Calculated properties

lithium-doped ZnO with a dopant concentration of 10^20 cm⁻³, grown at 1300 °C with anion share 1 and a hydrogen partial pressure of 10^−0.5 bar by our DFT code (r2SCAN) (remark: hydrogen from H2 or its compound with the anion, whichever gives it the lower chemical potential) -> Fermi level EF at T = 300 K 0.0654 eV, acceptor ionisation energy 0.234 eV, log₁₀ of the solute saturation concentration in cm⁻³ 21.21, dopant chemical potential relative to saturation -0.732 eV
cubic-phase GaN containing 10^17.9 Mg atoms/cm³ after growth in 10^0 bar of hydrogen at 1200 °C (anion share 1) by our DFT code (r2SCAN) (remark: hydrogen from H2 or its compound with the anion, whichever gives it the lower chemical potential) -> Fermi level EF at T = 300 K 0.140 eV
aluminum-doped GeO2 with a dopant concentration of 10^15.2 cm⁻³, annealed at 750 °C after growth at 800 °C, an anion share of 1 and a hydrogen partial pressure of 10^−1 bar by VASP (PBEsol) (remark: hydrogen from H2 or its compound with the anion, whichever gives it the lower chemical potential) -> Fermi level EF at T = 300 K 0.263 eV, acceptor ionisation energy 0.112 eV, dopant chemical potential relative to saturation -1.85 eV